First-principles data

Mn₃Sn(PO₄)₆ in P1 / r2SCAN+U / Sn-site Vzz 1.33 ×10²¹ V/m² / Sn quadrupolar asymmetry parameter ηQ 0.97